| Formula | Symmetry | System | Theory | Remark | Result |
|---|---|---|---|---|---|
| aqueous [Ga(C2H3O2)2(H2O)4]⁺ | - | octahedral, singlet, ligand bound by 2 carboxyl O; ligand, in any protonation state: acetate | ωB97M-V/SMD//B3LYP-D4 with 12 explicit outer waters | - | net intrinsic atomic orbital charge of the outer-sphere water molecules 0.46 e |
| gas-phase dissociative ionization e⁻ + Co(allyl)(CO) → Co(allyl) + CO⁺ + 2 e⁻ | - | - | PBE0-D3(BJ)//ωB97X-D3(BJ) | not checked against measurements | thermochemical threshold Eth(0 K) 16.01 eV |
| Pt(PF3) → Pt + PF3 (gas phase) | - | - | r²SCAN-D4//ωB97X-D3(BJ) | not checked against measurements; includes a large, rough spin-orbit shift; a ground state's spin is unsure | BDE(0 K) 3.23 eV |
| gas-phase dissociative electron attachment e⁻ + WCp(NO) → W(NO) + Cp⁻ | - | - | r²SCAN-D4//ωB97X-D3(BJ) | not checked against measurements; a ground state's spin is unsure | thermochemical threshold Eth(0 K) 2.42 eV |
| gaseous NI3 | - | name: nitrogen triiodide | ωB97M-V//ωB97X-D3(BJ) | - | weight of I-centered 5p orbitals in the vertical-ionization hole orbital 58 %; weight of N-centered 2p orbitals in the vertical-ionization hole orbital 36 %; weight of N-centered 2s orbitals in the vertical-ionization hole orbital 5 %; hole-orbital RMS radius (vertical ionisation) 2.1 Å |
| Nb in place of Ti at the 180° domain wall on (100) in tetragonal PbTiO3 | - | with a and b clamped to SrTiO3, charge +1, defect at (0.5, 0.5, 0.5) of the non-polar parent's cell, one defect per 65 Å² of wall | r²SCAN+rVV10 | - | minimum Nb bond length at the lowest-energy domain-wall site 1.87 Å; AIM charge of Nb (Bader partitioning) at its optimal site at the domain wall 2.84 e; minimum Nb bond length in the lower-energy domain 1.84 Å; Bader charge on Nb in the energetically favoured domain 2.83 e |
| monoclinic P21/c HfO2 doped with 6.25% Ce on the cation sites | - | lattice-matched to the polar phase's (111) plane under -2% biaxial strain, own minimum-energy orientation, cation disorder from a single Hf30Ce2O64 SQS | r²SCAN+rVV10 | the monoclinic phase is strongly distorted | density ρ 10.007 g cm⁻³; effective frequency of the polar lattice vibrations 293 cm⁻¹ |
| clean GaAs(001)-β2(2×4) | - | reaction Ga(C2H5)3(g) → Ga(C2H5)2* + C2H5* (dissociative adsorption) at the two atoms of one dimer (bare As and bare As), top dimer, 2.55 nm² surface cell | HSE06-D3(BJ)//r²SCAN+rVV10 | r2SCAN+rVV10 missed its lab check on barriers | activation energy from the adsorbed state 1.24 eV; apparent activation energy (TS relative to the separated reactants) 0.14 eV; energy barrier of the reverse step 2.07 eV; ΔE‡_overall, largest rise from any state to a subsequent one 1.24 eV |
| non-crystalline In–Ga–Zn oxide with [In]:[Ga]:[Zn] = 1:1:4 | - | O atom (neighbours Ga at 1.84 Å (which has 3 O), Ga at 1.86 Å (4 O), Zn at 2.03 Å (4 O); 2.85 Å from the defect) at an O vacancy (charge +1; the missing O was bonded to 2 Ga and 2 Zn; nearest metals Ga at 1.8 Å, Ga at 1.9 Å, Zn at 2.5 Å, Zn at 2.7 Å and Zn at 3.3 Å) | LAK on r²SCAN geometries | a learned potential made the glass; it may ionize in a larger cell; this form is never the stable one in HSE06 | s-orbital spin population in the atom's PAW sphere 0.006 electrons; l = 1 projected spin population in the atom's PAW augmentation sphere 0.041 electrons |
| amorphous In-Ga-Zn oxide (In:Ga:Zn = 10:1:1) | - | O atom (bonded to 3 In and 1 Zn at 2.10 to 2.25 Å), defect-free, quenched sample 3 | LAK on r²SCAN geometries | such values missed their lab check; a learned potential made the glass | ¹⁷O C_Q 2.54 MHz |
| amorphous SiO2 with 4.1×10¹⁴ OH/cm² | - | reaction CF3COOH → O2CCF3* + H* (opening one of the surface's Si-O bonds), A = 1.45 nm², P = 10 Pa | transition-state theory on rev-vdW-DF2//r²SCAN+rVV10 | this method missed its lab check on sticking probabilities; a lower path may exist; one patch of a glass that a learned potential made; the product can fall back, so it assumes a further step that takes 1 s; the slab has a lower form; with estimated vibrations | base-10 logarithm of the per-site net rate in s⁻¹ at 150 °C, assuming no competing reactions -9.8; base-10 logarithm of the per-site net rate in s⁻¹ at 250 °C, assuming no competing reactions -10.8; base-10 logarithm of the per-site net rate in s⁻¹ at 350 °C, assuming no competing reactions -11.5; base-10 logarithm of the per-site net rate in s⁻¹ at 450 °C, assuming no competing reactions -12.0 |
| wurtzite ZnS with Ca on 16.7% of the cation sites | - | stress-free, one quasi-random Zn40Ca8S48 cell | PBEsol | not checked against measurements | static k value perpendicular to the c-axis at fixed strain 8.86; ε33^S (static) 10.04; electronic dielectric constant in the basal plane 5.70; high-frequency dielectric constant parallel to the c axis 5.81 |
| beta-Si3N4 | P63/m | Al on Si's site next to interstitial O, charge 0, spin 1/2, about C1 symmetry, nucleus: N with 2 Si at 1.73 to 1.74 Å and 1 Al at 1.84 Å, 2.33 Å from the atom with the most spin | DD-PBE0 on HSE06 geometries | - | a_iso(¹⁴N) 20.0 MHz; dipolar hyperfine coupling T of ¹⁴N (A∥ = A_iso + 2T) 20.3 MHz; ¹⁴N quadrupole coupling constant e²qQ/h -1.70 MHz; atomic spin population (Voronoi partitioning) 0.389 electrons |
| gaseous Mg(SiH3)Cl | - | name: chloro(silyl)magnesium | binary-encounter-Bethe (BEB) theory on Hartree-Fock orbitals with an ωB97M-V threshold | not checked against measurements | σ_ion (total, electron impact, 10 eV) 0.0554 Å²; σ_ion (total, electron impact, 12 eV) 0.551 Å²; σ_ion (total, electron impact, 15 eV) 2.38 Å²; σ_ion (total, electron impact, 20 eV) 5.25 Å²; σ_ion (total, electron impact, 30 eV) 8.61 Å²; σ_ion (total, electron impact, 50 eV) 10.6 Å² |
| [SiO(C2H2O3)(OH)2]2− in water | - | tetrahedral, singlet, ligand bound by 1 alcohol O; ligand, in any protonation state: glycolate | B3LYP-D4/C-PCM with no outer waters | - | bond length from Si to the ligand's alcohol O 1.681 Å; Si–O(oxo) bond distance 1.572 Å; smallest Si–O bond length to a hydroxido ligand 1.663 Å; maximum Si–OH bond distance 1.672 Å |
| thermal ALD of Al3Sc on Al/Sc-terminated Al3Sc(111) from ScCp3, then Al(CH3CH(CH2)CH3)3 | - | doses: 10 Pa for 2 s then 100 Pa for 10 s, with 5 s purges | a mean-field microkinetic model on rev-vdW-DF2 (worse than guessing on published processes) | this model missed its lab check; the precursor already loosens a ligand as it lands; the model has no sink for the precursor's carbon, so any that stays limits growth; no growth of Al3Sc, with solid Al4C3 favoured; that may be false, as this functional puts deposition too far uphill; not yet steady | net areal density of Al atoms added per cycle at 100 °C 0.14 atoms/nm²; net areal density of Sc atoms added per cycle at 100 °C 0.00 atoms/nm² |
| reaction Co(CH3CH(CH3)NCHCNCH(CH3)CH3)(iPr-dad)* → Co(iPr-dad)* + CH3CH(CH3)NCHCNCH(CH3)CH3* on Si-terminated CoSi2(111) | - | iPr-dad: 1,4-diisopropyl-1,4-diazabutadiene | harmonic transition-state theory on RPBE//rev-vdW-DF2 | close to its periodic image, so may depend on the cell's size; the barrier may be too low, as DFT didn't follow the whole path; the barrier may be far too high, as the path may not begin at the reactant's lowest pose; DFT didn't follow the whole path | log10 of the forward rate constant in s⁻¹ at 200 °C 3.7; log10 of the forward rate constant in s⁻¹ at 300 °C 5.3; log10 of the forward rate constant in s⁻¹ at 400 °C 6.4 |
| the gas-phase oxidative addition Rh(MeCp) + NH3 → RhH(MeCp)(NH2) | - | - | CCSD(T)//ωB97X-D3(BJ) | the same calculation in ωB97M-V missed its lab check on activation energies; its basis overbinds saddles with such heavy atoms, so the barrier is probably too low | enthalpy barrier at 298 K with respect to the free reactants on the singlet potential energy surface -10.9 kJ mol⁻¹ |
| bond-breaking step that turns adsorbed SiH2F into adsorbed SiHF plus hydrogen adatom on Co/Si-terminated CoSi(100) | - | - | harmonic transition-state theory on r²SCAN+rVV10//rev-vdW-DF2 | the same calculation in rev-vdW-DF2 missed its lab check on barriers; the slab's lower magnetic state isn't used | log10 of the forward rate constant in s⁻¹ at 200 °C 10.9; log10 of the forward rate constant in s⁻¹ at 300 °C 11.3; log10 of the forward rate constant in s⁻¹ at 400 °C 11.6; log10 of the reverse reaction rate per site in s⁻¹ at unit coverages and 300 °C 12.8 |
| diamond cubic Si | Fd-3m | B–vacancy pair (B(Si)–V(Si)), charge 0, spin 1/2, about Cs symmetry, nucleus: Si with 4 Si at 2.34 to 2.38 Å, 5.94 Å from the atom with the most spin, mean of 2 alike | HSE06 | the isotropic part lacks core polarization | eigenvalue of A(²⁹Si) closest to zero -15.5 MHz; median-magnitude eigenvalue of A(²⁹Si) -15.9 MHz; largest-magnitude principal value of the ²⁹Si hyperfine tensor -25.7 MHz |
| slab of Ge(110) whose top-layer atoms are each capped with one H | - | etch step (*Ge)(*GeH)2GeH + H2(g) → (*Ge)(*GeH)GeH2 + *GeH2 (H2 breaking the Ge-Ge chain bond), simulation box with 1.36 nm² in-plane area | transition-state theory on HSE06-D3(BJ)//r²SCAN+rVV10 with a ωB97M-V cluster correction | r2SCAN+rVV10 missed its lab check on barriers | log₁₀ of the barrier-crossing rate (s⁻¹ per free site) from the gas phase at 25 °C and 1 Torr -45.1; log₁₀ of the barrier-crossing rate (s⁻¹ per free site) from the gas phase at 250 °C and 1 Torr -23.5; log₁₀ of the barrier-crossing rate (s⁻¹ per free site) from the gas phase at 600 °C and 1 Torr -12.0 |
| monoclinic (P21/c) ZrO2 with La on 3.12% of the cation sites, Y on 3.12% of the cation sites and compensating vacancies on 1.56% of the O sites | - | stress-free, one quasi-random Zr30LaYO63 cell | HSE06 | not checked against measurements | calculated band gap (counting any defect levels) 5.0 eV |
| gaseous PtH(CH3)2Cl | - | - | ωB97X-D3(BJ) | - | μ 4.22 D |
| gaseous CoO(OH) | - | name: hydroxooxocobalt | ωB97M-V//ωB97X-D3(BJ) | - | Co 3d character of the added electron's orbital in the geometry-optimised anion 52 %; Co 4s character of the added electron's orbital in the geometry-optimised anion 39 %; O 2p character of the added electron's orbital in the geometry-optimised anion 8 %; excess-electron orbital RMS radius (optimised anion) 1.3 Å |